DFT results

crystal; symmetry; system; method; cell volume per atom [Å3/atom]
TaRuCu3Pt; Cm; Cm atomic arrangement with 42% mixed pairs; DFT (r2SCAN); 13.4